According to r2SCAN, the (100) surface of Ta3NbP4 in Imm2 (8.2 Å film) has a calculated band gap of 0.00 eV.